Compound, Case, Theory, Remark, Result
S in place of one Ni atom in the top plane of the ferromagnetic Ni(111) surface, -, rev-vdW-DF2, -, perpendicular height of sulfur measured from the outermost atoms of the clean surface -0.01 Å; off-centre displacement of the sulfur atom 0.19 Å; shortest S–Ni distance 2.33 Å; net Bader charge of S -0.57 e; change in the slab's magnetic moment -1.2 μB; largest atomic displacement in the host lattice 0.04 Å
one S atom filling a single Co vacancy 0.7 Å beneath the Si-terminated (111) facet of CoSi₂, S relaxes off the site, rev-vdW-DF2, -, perpendicular height of sulfur measured from the outermost atoms of the clean surface 1.19 Å; off-centre displacement of the sulfur atom 1.88 Å; shortest S–Si distance 2.39 Å; net Bader charge of S -0.99 e; largest atomic displacement in the host lattice 0.10 Å
atomic sulfur incorporated interstitially just below the Al-terminated (100) facet of RuAl, "1.4 S atoms/nm², most stable site 2.15 to 4.3 Å deep", rev-vdW-DF2, -, perpendicular height of sulfur measured from the outermost atoms of the clean surface -4.16 Å; shortest S–Al distance 2.10 Å; shortest S–Ru distance 2.23 Å; net Bader charge of S -1.20 e
S in place of one Rh atom 0.2 Å below the Al/Rh-terminated RhAl(110) surface, S relaxes off the site, rev-vdW-DF2, "metastable, as the impurity lies lower away from the site", perpendicular height of sulfur measured from the outermost atoms of the clean surface 1.27 Å; off-centre displacement of the sulfur atom 1.84 Å; shortest S–Rh distance 2.40 Å; shortest S–Al distance 2.44 Å; net Bader charge of S -1.11 e; largest atomic displacement in the host lattice 0.12 Å
adsorbed S atom on the Rh(111) surface, "1.8 S atoms/nm², most stable site", rev-vdW-DF2, -, perpendicular height of sulfur measured from the outermost atoms of the clean surface 1.68 Å; shortest S–Rh distance 2.26 Å; net Bader charge of S -0.22 e
subsurface sulfur occupying an interstitial position in Ir(111), "1.7 S atoms/nm², most stable site up to 2.15 Å deep", rev-vdW-DF2, "metastable, as a structure with a displaced host atom lies lower", perpendicular height of sulfur measured from the outermost atoms of the clean surface 0.08 Å; shortest S–Ir distance 2.14 Å; net Bader charge of S -0.16 e
one S atom filling a single Ir vacancy 3.5 Å beneath the Si-terminated (011) facet of IrSi, axes b < a < c, rev-vdW-DF2, "a whole plane shifted sideways, so it may depend on the slab's size", perpendicular height of sulfur measured from the outermost atoms of the clean surface -3.55 Å; off-centre displacement of the sulfur atom 0.71 Å; shortest S–Si distance 2.22 Å; shortest S–Ir distance 2.39 Å; net Bader charge of S -1.03 e; largest atomic displacement in the host lattice 0.43 Å
one S atom filling a single Ta vacancy 0.8 Å beneath the Si-terminated (101̄2) facet of TaSi₂, S relaxes off the site, rev-vdW-DF2, "metastable, as the impurity lies lower away from the site", perpendicular height of sulfur measured from the outermost atoms of the clean surface 1.21 Å; off-centre displacement of the sulfur atom 2.24 Å; shortest S–Si distance 2.19 Å; net Bader charge of S -1.08 e; largest atomic displacement in the host lattice 0.85 Å
CoSi(100) slab with one S atom substituted at the Si site 4.4 Å below its Co/Si-terminated surface, -, rev-vdW-DF2, -, perpendicular height of sulfur measured from the outermost atoms of the clean surface -4.39 Å; off-centre displacement of the sulfur atom 0.06 Å; shortest S–Co distance 2.23 Å; net Bader charge of S -0.58 e; largest atomic displacement in the host lattice 0.09 Å
single S dopant replacing a host atom 3.0 Å under the Ru(101̄0) surface, -, rev-vdW-DF2, -, perpendicular height of sulfur measured from the outermost atoms of the clean surface -3.34 Å; off-centre displacement of the sulfur atom 0.50 Å; shortest S–Ru distance 2.33 Å; net Bader charge of S -0.42 e; largest atomic displacement in the host lattice 0.11 Å